First-principles data

At the r²SCAN level, Li2La2Ge3 (No. 63) shows a λ_dip (reflectance) of 490 nm and a R_min at the reflectivity dip of 44 %.
At the r²SCAN level, D019 Mg3Cd shows a λ_dip (reflectance) of 700 nm and a R_min at the reflectivity dip of 82 %.
According to r²SCAN, Ti3TaC2N2 (No. 166) has a λ_dip (reflectance) of 440 nm and a R_min at the reflectivity dip of 28 %.
According to r²SCAN, HfPdZnAl (F-43m) has a λ_dip (reflectance) of 410 nm and a R_min at the reflectivity dip of 39 %.
According to r²SCAN, BaPtCuAl5 (Imm2) has a λ_dip (reflectance) of 670 nm and a R_min at the reflectivity dip of 53 %.
According to r²SCAN, Mg3AuAl3Si2 (No. 189) has a λ_dip (reflectance) of 510 nm and a R_min at the reflectivity dip of 54 %.
According to r²SCAN, Pa2H5 (No. 72) has a λ_dip (reflectance) of 400 nm and a R_min at the reflectivity dip of 32 %.
According to r²SCAN, Mg3IrPd2Sn3 (No. 189) has a λ_dip (reflectance) of 440 nm and a R_min at the reflectivity dip of 44 %.
At the r²SCAN level, Ca2PdSi2 (No. 12) shows a λ_dip (reflectance) of 690 nm and a R_min at the reflectivity dip of 39 %.
According to r²SCAN, YMg5Ir2 (Immm) has a λ_dip (reflectance) of 410 nm and a R_min at the reflectivity dip of 52 %.
According to r²SCAN, LaScPd2Sn2 (No. 164) has a λ_dip (reflectance) of 650 nm and a R_min at the reflectivity dip of 38 %.
At the r²SCAN level, MgAg9Al2 (No. 123) shows a λ_dip (reflectance) of 440 nm and a R_min at the reflectivity dip of 53 %.